the gas-phase addition WOCl4 + BCl3 → W(BCl2O)Cl5 by transition-state theory with Eckart tunneling on PW6B95-D3(BJ)//ωB97X-D3(BJ) (remark: not checked against measurements; may be far slower at low pressure) -> log10 k at 100 °C (high-pressure limit, k in cm³ molecule⁻¹ s⁻¹) -21.5, log10 k at 200 °C (high-pressure limit, k in cm³ molecule⁻¹ s⁻¹) -20.1, log10 k at 300 °C (high-pressure limit, k in cm³ molecule⁻¹ s⁻¹) -19.2, log10 k at 400 °C (high-pressure limit, k in cm³ molecule⁻¹ s⁻¹) -18.5
gas-phase reaction MoH2Cp2 + Si(NH2)4 → MoH2(NHSi(NH2)3)Cp + CpH, second reactant: a molecular model of an amino group; surface modeled: silicon nitride by transition-state theory with Eckart tunneling on PBE0-D3(BJ)//ωB97X-D3(BJ) (remark: not checked against measurements; another of the model's groups binds in the highest saddle, which may lie too low) -> log10 k at 100 °C (high-pressure limit, k in cm³ molecule⁻¹ s⁻¹) -37.4, log10 k at 200 °C (high-pressure limit, k in cm³ molecule⁻¹ s⁻¹) -32.8, log10 k at 300 °C (high-pressure limit, k in cm³ molecule⁻¹ s⁻¹) -29.7, log10 k at 400 °C (high-pressure limit, k in cm³ molecule⁻¹ s⁻¹) -27.6
gas-phase protolysis Mo(CH2CHCH2)Cp(CO)2 + N2H4 → Mo(NH2NH)Cp(CO)2 + CH3CHCH2 by transition-state theory with Eckart tunneling on PW6B95-D3(BJ)//ωB97X-D3(BJ) (remark: the same calculation in ωB97M-V missed its lab check on rates) -> log10 k at 100 °C (high-pressure limit, k in cm³ molecule⁻¹ s⁻¹) -30.1, log10 k at 200 °C (high-pressure limit, k in cm³ molecule⁻¹ s⁻¹) -26.8, log10 k at 300 °C (high-pressure limit, k in cm³ molecule⁻¹ s⁻¹) -24.6, log10 k at 400 °C (high-pressure limit, k in cm³ molecule⁻¹ s⁻¹) -23.0
exchange reaction WCl5(g) + SiH2I2(g) → WCl4I(g) + SiH2ClI(g) by transition-state theory with Eckart tunneling on PW6B95-D3(BJ)//ωB97X-D3(BJ) (remark: not checked against measurements; strong spin-orbit coupling is left out) -> log10 k at 100 °C (high-pressure limit, k in cm³ molecule⁻¹ s⁻¹) -21.3, log10 k at 200 °C (high-pressure limit, k in cm³ molecule⁻¹ s⁻¹) -20.0, log10 k at 300 °C (high-pressure limit, k in cm³ molecule⁻¹ s⁻¹) -19.2, log10 k at 400 °C (high-pressure limit, k in cm³ molecule⁻¹ s⁻¹) -18.6
gas-phase oxidative addition MoCp(CO)(NO) + NH3 → MoH(NH2)Cp(CO)(NO) by transition-state theory with Eckart tunneling on PW6B95-D3(BJ)//ωB97X-D3(BJ) (ωB97X-V for some structures) (remark: the same calculation in ωB97M-V missed its lab check on rates; may be far slower at low pressure; the pair may be trapped as a complex) -> log10 k at 100 °C (high-pressure limit, k in cm³ molecule⁻¹ s⁻¹) -15.7, log10 k at 200 °C (high-pressure limit, k in cm³ molecule⁻¹ s⁻¹) -15.3, log10 k at 300 °C (high-pressure limit, k in cm³ molecule⁻¹ s⁻¹) -14.9, log10 k at 400 °C (high-pressure limit, k in cm³ molecule⁻¹ s⁻¹) -14.7
gas-phase oxidative addition WCp2 + SiH4 → WH(SiH3)Cp2 by transition-state theory with Eckart tunneling on r2SCAN-D4//ωB97X-D3(BJ) (remark: the same calculation in ωB97M-V missed its lab check on rates; spin-contaminated; needs a change of spin, so may be far slower; may be far slower at low pressure; strong spin-orbit coupling is left out) -> singlet-channel log₁₀[k_∞(100 °C)/(cm³ molecule⁻¹ s⁻¹)] -17.4, singlet-channel log₁₀[k_∞(200 °C)/(cm³ molecule⁻¹ s⁻¹)] -16.5, singlet-channel log₁₀[k_∞(300 °C)/(cm³ molecule⁻¹ s⁻¹)] -15.8, singlet-channel log₁₀[k_∞(400 °C)/(cm³ molecule⁻¹ s⁻¹)] -15.4
gas-phase reaction MoOF4 + Si(OH)(OSiH3)3 → MoO(OSi(OSiH3)3)F3 + HF, second reactant: a molecular model of a lone silanol; surface modeled: silica by transition-state theory with Eckart tunneling on ωB97M-V//ωB97X-D3(BJ) (remark: not checked against measurements) -> log10 k at 100 °C (high-pressure limit, k in cm³ molecule⁻¹ s⁻¹) -17.9, log10 k at 200 °C (high-pressure limit, k in cm³ molecule⁻¹ s⁻¹) -17.7, log10 k at 300 °C (high-pressure limit, k in cm³ molecule⁻¹ s⁻¹) -17.4, log10 k at 400 °C (high-pressure limit, k in cm³ molecule⁻¹ s⁻¹) -17.3
formation of Rh(PF3)2 and CH3Cl from RhCl(PF3)2 and CH3 via gas-phase abstraction by transition-state theory with Eckart tunneling on r2SCAN-D4//ωB97X-D3(BJ) (remark: not checked against measurements) -> log10 k at 100 °C (high-pressure limit, k in cm³ molecule⁻¹ s⁻¹) -16.7, log10 k at 200 °C (high-pressure limit, k in cm³ molecule⁻¹ s⁻¹) -15.9, log10 k at 300 °C (high-pressure limit, k in cm³ molecule⁻¹ s⁻¹) -15.4, log10 k at 400 °C (high-pressure limit, k in cm³ molecule⁻¹ s⁻¹) -15.0
the gas-phase reaction MoH2Cp2 + SiCl(OSiH3)3 → MoH2CpCl + Si(OSiH3)3(cyclo[CHCHCHCHCH]), second reactant: a molecular model of a chloride; surface modeled: silica by transition-state theory with Eckart tunneling on PBE0-D3(BJ)//ωB97X-D3(BJ) (remark: not checked against measurements) -> log10 k at 100 °C (high-pressure limit, k in cm³ molecule⁻¹ s⁻¹) -43.9, log10 k at 200 °C (high-pressure limit, k in cm³ molecule⁻¹ s⁻¹) -38.3, log10 k at 300 °C (high-pressure limit, k in cm³ molecule⁻¹ s⁻¹) -34.7, log10 k at 400 °C (high-pressure limit, k in cm³ molecule⁻¹ s⁻¹) -32.1
the gas-phase ligand exchange Al(CH3)2Cl + Si2H6 → AlH(CH3)2 + SiH3SiH2Cl by transition-state theory with Eckart tunneling on PBE0-D3(BJ)//ωB97X-D3(BJ) (remark: not checked against measurements) -> log10 k at 100 °C (high-pressure limit, k in cm³ molecule⁻¹ s⁻¹) -24.3, log10 k at 200 °C (high-pressure limit, k in cm³ molecule⁻¹ s⁻¹) -22.2, log10 k at 300 °C (high-pressure limit, k in cm³ molecule⁻¹ s⁻¹) -20.8, log10 k at 400 °C (high-pressure limit, k in cm³ molecule⁻¹ s⁻¹) -19.8
the gas-phase silylation Ru(dmpd)2 + SiH4 → Ru(SiH3)(dmpd) + Hdmpd, Hdmpd: 2,4-dimethyl-1,3-pentadiene, dmpd: 2,4-dimethylpentadienyl by transition-state theory with Eckart tunneling on ωB97M-V//ωB97X-D3(BJ) (remark: not checked against measurements; in ωB97M-V at 300 °C it's limited by the products' separation, so only an upper bound; part of the path wasn't followed, so the barrier may be higher) -> log10 k at 100 °C (high-pressure limit, k in cm³ molecule⁻¹ s⁻¹) -31.1, log10 k at 200 °C (high-pressure limit, k in cm³ molecule⁻¹ s⁻¹) -25.4, log10 k at 300 °C (high-pressure limit, k in cm³ molecule⁻¹ s⁻¹) -21.7, log10 k at 400 °C (high-pressure limit, k in cm³ molecule⁻¹ s⁻¹) -19.2
exchange reaction Pt(CH2CHCH2)2(g) + SiH2Cl2(g) → Pt(CH2CHCH2)Cl(g) + SiH2ClCH2CHCH2(g) by transition-state theory with Eckart tunneling on PW6B95-D3(BJ)//ωB97X-D3(BJ) (remark: not checked against measurements) -> log10 k at 100 °C (high-pressure limit, k in cm³ molecule⁻¹ s⁻¹) -26.2, log10 k at 200 °C (high-pressure limit, k in cm³ molecule⁻¹ s⁻¹) -23.9, log10 k at 300 °C (high-pressure limit, k in cm³ molecule⁻¹ s⁻¹) -22.4, log10 k at 400 °C (high-pressure limit, k in cm³ molecule⁻¹ s⁻¹) -21.3
bimolecular oxidative-addition reaction between MoI4(g) and NH3(g) producing MoH(NH2)I4(g) by transition-state theory with Eckart tunneling on PBE0-D3(BJ)//ωB97X-D3(BJ) (remark: the same calculation in ωB97M-V missed its lab check on rates; needs a change of spin, so may be far slower; may be far slower at low pressure) -> singlet-channel log₁₀[k_∞(100 °C)/(cm³ molecule⁻¹ s⁻¹)] -34.8, singlet-channel log₁₀[k_∞(200 °C)/(cm³ molecule⁻¹ s⁻¹)] -30.3, singlet-channel log₁₀[k_∞(300 °C)/(cm³ molecule⁻¹ s⁻¹)] -27.3, singlet-channel log₁₀[k_∞(400 °C)/(cm³ molecule⁻¹ s⁻¹)] -25.1
gas-phase reaction Si(OCH3)3(CH2CH2CH3) + Si(OH)2(OSiH3)2 → Si(OCH3)2(CH2CH2CH3)(OSi(OH)(OSiH3)2) + CH3OH, second reactant: a molecular model of a geminal silanol; surface modeled: silica by transition-state theory with Eckart tunneling on PW6B95-D3(BJ)//ωB97X-D3(BJ) (remark: not checked against measurements) -> log10 k at 100 °C (high-pressure limit, k in cm³ molecule⁻¹ s⁻¹) -26.3, log10 k at 200 °C (high-pressure limit, k in cm³ molecule⁻¹ s⁻¹) -24.6, log10 k at 300 °C (high-pressure limit, k in cm³ molecule⁻¹ s⁻¹) -23.5, log10 k at 400 °C (high-pressure limit, k in cm³ molecule⁻¹ s⁻¹) -22.6
the gas-phase abstraction TaI5 + H → TaI4 + HI by transition-state theory with Eckart tunneling on r2SCAN-D4//ωB97X-D3(BJ) (remark: not checked against measurements; strong spin-orbit coupling is left out) -> log10 k at 100 °C (high-pressure limit, k in cm³ molecule⁻¹ s⁻¹) -8.7, log10 k at 200 °C (high-pressure limit, k in cm³ molecule⁻¹ s⁻¹) -8.7, log10 k at 300 °C (high-pressure limit, k in cm³ molecule⁻¹ s⁻¹) -8.8, log10 k at 400 °C (high-pressure limit, k in cm³ molecule⁻¹ s⁻¹) -8.8
the gas-phase ligand exchange AlF3 + Zn(C2H5)2 → Al(C2H5)F2 + Zn(C2H5)F by transition-state theory with Eckart tunneling on r2SCAN-D4//ωB97X-D3(BJ) (remark: not checked against measurements; in ωB97M-V at 300 °C it's limited by the products' separation, so only an upper bound; part of the path wasn't followed, so the barrier may be higher; overstated, as the saddle lies below the reactants; the pair may be trapped as a complex) -> log10 k at 100 °C (high-pressure limit, k in cm³ molecule⁻¹ s⁻¹) -15.8, log10 k at 200 °C (high-pressure limit, k in cm³ molecule⁻¹ s⁻¹) -14.3, log10 k at 300 °C (high-pressure limit, k in cm³ molecule⁻¹ s⁻¹) -13.3, log10 k at 400 °C (high-pressure limit, k in cm³ molecule⁻¹ s⁻¹) -12.6
the gas-phase protolysis TaI5 + HCl → TaClI4 + HI by transition-state theory with Eckart tunneling on PBE0-D3(BJ)//ωB97X-D3(BJ) (remark: the same calculation in ωB97M-V missed its lab check on rates) -> log10 k at 100 °C (high-pressure limit, k in cm³ molecule⁻¹ s⁻¹) -14.5, log10 k at 200 °C (high-pressure limit, k in cm³ molecule⁻¹ s⁻¹) -14.2, log10 k at 300 °C (high-pressure limit, k in cm³ molecule⁻¹ s⁻¹) -14.0, log10 k at 400 °C (high-pressure limit, k in cm³ molecule⁻¹ s⁻¹) -13.8
gas-phase reaction Hf(MeCp)2(CH3)2 + B(OH)(OSiH3)2 → Hf(OB(OSiH3)2)(MeCp)(CH3)2 + MeCpH, second reactant: a molecular model of boron's hydroxyl; surface modeled: silica; MeCpH: 1-methylcyclopentadiene by transition-state theory with Eckart tunneling on ωB97M-V//ωB97X-D3(BJ) (remark: not checked against measurements; part of the path wasn't followed, so the barrier may be higher) -> log10 k at 100 °C (high-pressure limit, k in cm³ molecule⁻¹ s⁻¹) -27.0, log10 k at 200 °C (high-pressure limit, k in cm³ molecule⁻¹ s⁻¹) -24.8, log10 k at 300 °C (high-pressure limit, k in cm³ molecule⁻¹ s⁻¹) -23.4, log10 k at 400 °C (high-pressure limit, k in cm³ molecule⁻¹ s⁻¹) -22.3
the gas-phase ligand exchange BCl3 + Al(C2H5)3 → BCl2CH2CH3 + Al(C2H5)2Cl by transition-state theory with Eckart tunneling on r2SCAN-D4//ωB97X-D3(BJ) (remark: not checked against measurements; overstated, as the saddle lies below the reactants) -> log10 k at 100 °C (high-pressure limit, k in cm³ molecule⁻¹ s⁻¹) -15.0, log10 k at 200 °C (high-pressure limit, k in cm³ molecule⁻¹ s⁻¹) -15.0, log10 k at 300 °C (high-pressure limit, k in cm³ molecule⁻¹ s⁻¹) -15.0, log10 k at 400 °C (high-pressure limit, k in cm³ molecule⁻¹ s⁻¹) -14.9
exchange reaction IrF6(g) + BCl3(g) → IrClF5(g) + BCl2F(g) by transition-state theory with Eckart tunneling on ωB97M-V//ωB97X-D3(BJ) (remark: not checked against measurements; strong spin-orbit coupling is left out) -> log10 k at 100 °C (high-pressure limit, k in cm³ molecule⁻¹ s⁻¹) -20.9, log10 k at 200 °C (high-pressure limit, k in cm³ molecule⁻¹ s⁻¹) -19.4, log10 k at 300 °C (high-pressure limit, k in cm³ molecule⁻¹ s⁻¹) -18.3, log10 k at 400 °C (high-pressure limit, k in cm³ molecule⁻¹ s⁻¹) -17.6
gas-phase silyl group transfer between GaF3 and Si2H6 producing Ga(SiH3)F2 and SiH3F by transition-state theory with Eckart tunneling on PW6B95-D3(BJ)//ωB97X-D3(BJ) (remark: not checked against measurements) -> log10 k at 100 °C (high-pressure limit, k in cm³ molecule⁻¹ s⁻¹) -18.3, log10 k at 200 °C (high-pressure limit, k in cm³ molecule⁻¹ s⁻¹) -17.4, log10 k at 300 °C (high-pressure limit, k in cm³ molecule⁻¹ s⁻¹) -16.8, log10 k at 400 °C (high-pressure limit, k in cm³ molecule⁻¹ s⁻¹) -16.4
gas-phase silyl group transfer between RhCl(CO)2 and SiH2Cl2 producing Rh(SiHCl2)(CO)2 and HCl by transition-state theory with Eckart tunneling on r2SCAN-D4//ωB97X-D3(BJ) (remark: not checked against measurements; a lower saddle may exist) -> log10 k at 100 °C (high-pressure limit, k in cm³ molecule⁻¹ s⁻¹) -13.6, log10 k at 200 °C (high-pressure limit, k in cm³ molecule⁻¹ s⁻¹) -13.8, log10 k at 300 °C (high-pressure limit, k in cm³ molecule⁻¹ s⁻¹) -13.9, log10 k at 400 °C (high-pressure limit, k in cm³ molecule⁻¹ s⁻¹) -13.9
exchange reaction WOCl4(g) + SiH2I2(g) → WOCl3I(g) + SiH2ClI(g) by transition-state theory with Eckart tunneling on r2SCAN-D4//ωB97X-D3(BJ) (remark: not checked against measurements) -> log10 k at 100 °C (high-pressure limit, k in cm³ molecule⁻¹ s⁻¹) -27.2, log10 k at 200 °C (high-pressure limit, k in cm³ molecule⁻¹ s⁻¹) -24.7, log10 k at 300 °C (high-pressure limit, k in cm³ molecule⁻¹ s⁻¹) -23.1, log10 k at 400 °C (high-pressure limit, k in cm³ molecule⁻¹ s⁻¹) -21.9
homogeneous gas reaction MoOCl4 + NH3 → Mo(NH2)(OH)Cl4 (addition route) by transition-state theory with Eckart tunneling on CCSD(T)//ωB97X-D3(BJ) (remark: not checked against measurements; may be far slower at low pressure; its basis overbinds saddles with such heavy atoms, so the barrier is probably too low) -> log10 k at 100 °C (high-pressure limit, k in cm³ molecule⁻¹ s⁻¹) -35.3, log10 k at 200 °C (high-pressure limit, k in cm³ molecule⁻¹ s⁻¹) -30.7, log10 k at 300 °C (high-pressure limit, k in cm³ molecule⁻¹ s⁻¹) -27.7, log10 k at 400 °C (high-pressure limit, k in cm³ molecule⁻¹ s⁻¹) -25.5